compound  space group  functional  remark  result
SrBiFe3O7  P21  r²SCAN+U  -  largest atomic moment 3.70 μB; magnetisation 0.00 T; lead of parallel spins over the best other order -168 meV per magnetic atom
BaVSe4  P-1  r²SCAN  the magnetic order is undecided  largest atomic moment 1.41 μB; magnetisation 0.02 T; size of the spin polarisation at Fermi level 15 %
Co2HMg2  P4/mmm  r²SCAN  -  largest atomic moment 1.42 μB; magnetisation 0.00 T; size of the spin polarisation at Fermi level 0.00 %; lead of parallel spins over the best other order -9 meV per magnetic atom
Y2Sc2ZrP3  P1  r²SCAN+rVV10  -  largest atomic moment 0.95 μB; magnetisation 0.01 T; size of the spin polarisation at Fermi level 0.00 %; lead of parallel spins over the best other order -19 meV per magnetic atom
O5Ru2Zn2  P1  r²SCAN  -  largest atomic moment 1.01 μB; magnetisation 0.03 T; size of the spin polarisation at Fermi level 10 %
Fe2NbRh3  P4mm  r²SCAN  the magnetic order is undecided  largest atomic moment 3.13 μB; magnetisation 0.81 T; size of the spin polarisation at Fermi level 21 %; lead of parallel spins over the best other order 0.0 meV per magnetic atom
Li2O5V3  C2/m  r²SCAN+U  -  largest atomic moment 1.79 μB; magnetisation 0.00 T; size of the spin polarisation at Fermi level 0.00 %; lead of parallel spins over the best other order -140 meV per magnetic atom
AlFe2Zn  I4/mmm  r²SCAN  -  largest atomic moment 2.70 μB; magnetisation 0.00 T; size of the spin polarisation at Fermi level 0.00 %; lead of parallel spins over the best other order -52.2 meV per magnetic atom
GeV2O6  P42/mnm  r²SCAN  -  largest atomic moment 0.79 μB; magnetisation 0.00 T; lead of parallel spins over the best other order -17 meV per magnetic atom
NbNiO4  C2/m  r²SCAN  the magnetic order is undecided  largest atomic moment 0.95 μB; magnetisation 0.16 T; size of the spin polarisation at Fermi level 100 %; lead of parallel spins over the best other order 3 meV per magnetic atom
CoMnSi2Y2  P21/m  r²SCAN  -  largest atomic moment 3.66 μB; magnetisation 0.00 T; size of the spin polarisation at Fermi level 0.00 %; lead of parallel spins over the best other order -39 meV per magnetic atom
NiAl2ZrN4  Pc  r²SCAN  the magnetic order is undecided  largest atomic moment 1.47 μB; magnetisation 0.05 T; lead of parallel spins over the best other order -144 meV per magnetic atom
NiSb5V3  Pmma  r²SCAN+rVV10  -  largest atomic moment 2.01 μB; magnetisation 0.00 T; size of the spin polarisation at Fermi level 0.00 %; lead of parallel spins over the best other order -188 meV per magnetic atom
Cu2Mg3O5  C2  r²SCAN+U  -  largest atomic moment 0.66 μB; magnetisation 0.00 T; lead of parallel spins over the best other order -22 meV per magnetic atom
Cr2P3V  P63/mcm  r²SCAN  -  largest atomic moment 2.47 μB; magnetisation 0.00 T; size of the spin polarisation at Fermi level 0.00 %
O8V7  I-42m  r²SCAN  -  largest atomic moment 1.93 μB; magnetisation 0.00 T; size of the spin polarisation at Fermi level 0.00 %; lead of parallel spins over the best other order -323 meV per magnetic atom